First-principles data

layer-ordered Sc-substituted AlN (layered hexagonal, no buckling allowed, 50 cation% Sc in total, all in alternate basal planes), relaxed lattice, Al24Sc24N48 simulation cell
functional: LDA
a: 3.488 Å
cell parameter c: 4.294 Å

Pca2₁ Hf0.5Zr0.5O2 with 18.8% Sm on cation sites, compensated by vacancies on 4.69% of O sites, relaxed lattice parameters and positions (zero stress), one Hf13Zr13Sm6O61 SQS, no configurational averaging
functional: r2SCAN
remark: not checked against measurements; the polar phase is strongly distorted; a more distorted form of the stress-free polar phase is lower
a: 5.284 Å
b-axis lattice parameter: 5.164 Å
cell parameter c: 5.177 Å

anatase TiO2 with 1 Ga for Ti and 1 Cl for O in 16 formula units, lowest arrangement found, stress-free, space group P1, the ideal anatase cell's axes a ≤ b
functional: r2SCAN+rVV10
remark: not checked against measurements
lattice constant a: 3.759 Å
unit cell parameter b: 3.810 Å
unit-cell edge length c: 9.687 Å
unit-cell volume per formula unit (V/Z): 34.69 Å³
max(abs(α − 90°), abs(β − 90°), abs(γ − 90°)): 0.4 °

rocksalt MgO with 4 Mg replaced by Be in a supercell of 16 formula units, epitaxial (111) film, in-plane biaxial strain of 0%, single quasirandom supercell with P1 symmetry, a ≤ b ≤ c in pseudocubic notation
functional: LDA
remark: not checked against measurements; for one orientation of the dopants
lattice constant a: 4.114 Å
unit cell parameter b: 4.115 Å
unit-cell edge length c: 4.144 Å
unit-cell volume per formula unit (V/Z): 17.52 Å³
max(abs(α − 90°), abs(β − 90°), abs(γ − 90°)): 1.4 °

rutile TaO2 [P42/mnm]
functional: r2SCAN
remark: the lattice has imaginary phonons at 295 K in one or more functionals
lattice constant a: 4.962 Å
cell parameter along the c axis: 2.855 Å
measured: a = 4.709, c = 3.065 Å (tetragonal)

perovskite polymorph of SrTiO3, I4cm phase, (001) film, biaxial strain of -0.5%, a ≤ b in pseudocubic notation
functional: r2SCAN+rVV10
remark: not checked against measurements
lattice constant a: 3.878 Å
unit cell parameter b: 3.878 Å
unit-cell edge length c: 3.920 Å
unit-cell volume per formula unit (V/Z): 58.95 Å³
mean bridging-anion bond angle between neighbouring octahedra: 173.5 °

CaCu5 [P6/mmm]
functional: PBEsol
lattice constant a: 5.0124 Å
cell parameter along the c axis: 3.9924 Å
measured: a = 5.092, c = 4.086 Å (D2d)

Pca2₁ ZrO2 with 6.25% Gd on cation sites, compensated by vacancies on 1.56% of O sites, (001) film, in-plane biaxial strain +2%, a single quasi-random Zr30Gd2O63 configuration
functional: PBEsol
remark: not checked against measurements
a: 5.368 Å
b-axis lattice parameter: 5.178 Å
cell parameter c: 5.048 Å

zincblende AlN with 25% Sc cation substitution, relaxed lattice parameters and positions (zero stress), one Al36Sc12N48 SQS, no configurational averaging
functional: LDA
a: 4.458 Å

Pca2₁ Hf0.5Zr0.5O2 with In on 12.5% and Nb on 12.5% of the cation sites, relaxed lattice parameters and positions (zero stress), one Hf12Zr12In4Nb4O64 SQS, no configurational averaging
functional: r2SCAN
remark: not checked against measurements
a: 5.278 Å
b-axis lattice parameter: 5.036 Å
cell parameter c: 5.079 Å

MoSi2-type Ti2Zn [I4/mmm]
functional: r2SCAN
lattice constant a: 3.022 Å
cell parameter along the c axis: 10.562 Å
measured: a = 3.04, c = 10.7 Å (MoSi2 type)

layered hexagonal (held flat) GaN with Ca on 12.5% of the cation sites and Zr on 12.5% of the cation sites, stress-free, one quasi-random Ga36Ca6Zr6N48 cell
functional: r2SCAN
remark: not checked against measurements
a: 3.450 Å
cell parameter c: 4.730 Å

wurtzite GaN co-doped with Ca (16.7% of cation sites) and Nb (8.33% of cation sites), relaxed lattice parameters and positions (zero stress), one Ga36Ca8Nb4N48 SQS, no configurational averaging
functional: PBEsol
remark: not checked against measurements
a: 3.305 Å
cell parameter c: 5.279 Å

planar-constrained hexagonal h-Al0.75Sc0.25N with 2.08% of the cations replaced by Ca and 2.08% by Hf, relaxed lattice parameters and positions (zero stress), one Al34Sc12HfCaN48 SQS, no configurational averaging
functional: r2SCAN+rVV10
remark: not checked against measurements
a: 3.417 Å
cell parameter c: 4.283 Å

InTaS2 [P-6m2]
functional: r2SCAN
lattice constant a: 3.312 Å
cell parameter along the c axis: 8.812 Å

Lu5Sn3 [P63/mcm]
functional: r2SCAN
lattice constant a: 8.716 Å
cell parameter along the c axis: 6.359 Å

rutile-type TiO2 with 2 substitutional Al on the Ti sublattice and 1 vacancy on the O sublattice per 16-formula-unit cell, lowest arrangement found, (001) film at 0% biaxial strain, space group Fmm2, the ideal rutile cell's axes a ≤ b
functional: r2SCAN+rVV10
remark: not checked against measurements
lattice constant a: 4.568 Å
unit cell parameter b: 4.568 Å
unit-cell edge length c: 2.941 Å
unit-cell volume per formula unit (V/Z): 30.68 Å³
max(abs(α − 90°), abs(β − 90°), abs(γ − 90°)): 1.1 °

HfO2 (Pca2₁) doped with Ce at 6.25% of the cation sublattice, (001) film, in-plane biaxial strain 0%, a single quasi-random Hf30Ce2O64 configuration
functional: PBEsol
remark: not checked against measurements
a: 5.247 Å
b-axis lattice parameter: 5.045 Å
cell parameter c: 5.071 Å

layered hexagonal (held flat) GaN with Si on 18.8% of the cation sites and compensating vacancies on 6.25% of the cation sites, stress-free, one quasi-random Ga36Si9N48 cell
functional: r2SCAN+rVV10
remark: not checked against measurements
a: 3.232 Å
cell parameter c: 4.687 Å

La-substituted wurtzite GaN (33.3% cation-site substitution), relaxed lattice parameters and positions (zero stress), one Ga32La16N48 SQS, no configurational averaging
functional: r2SCAN+rVV10
remark: not checked against measurements
a: 3.431 Å
cell parameter c: 5.520 Å

Pca2₁ Hf0.5Zr0.5O2 with 6.25% Lu on cation sites, compensated by vacancies on 1.56% of O sites, (111) film, in-plane biaxial strain -2%, a single quasi-random Hf15Zr15Lu2O63 configuration
functional: PBEsol
remark: not checked against measurements
a: 5.197 Å
b-axis lattice parameter: 5.011 Å
cell parameter c: 5.059 Å

Y-doped rocksalt AlN with 8.33% of the cation sites substituted, relaxed lattice parameters and positions (zero stress), one Al44Y4N48 SQS, no configurational averaging
functional: r2SCAN+rVV10
remark: not checked against measurements
a: 4.132 Å

rutile-phase TiO2 containing 1 In and 1 Ta in place of Ti atoms per 8 formula units, stress-free P1 cell, most stable atomic arrangement found, axes from the ideal rutile unit cell (a ≤ b)
functional: r2SCAN+rVV10
remark: not checked against measurements; functionals give different space groups
lattice constant a: 4.651 Å
unit cell parameter b: 4.651 Å
unit-cell edge length c: 3.008 Å
unit-cell volume per formula unit (V/Z): 32.53 Å³
max(abs(α − 90°), abs(β − 90°), abs(γ − 90°)): 0.6 °

ScCu2 [I4/mmm]
functional: RPBE
lattice constant a: 3.348 Å
cell parameter along the c axis: 8.4732 Å